Computed values

Q: What does GGA-PBE give for Pb2CdSe3 (space group Immm) (remark: doubtful: the gap is so narrow that the bands may be inverted)?
A: The CBM effective mass is 0.16 m0.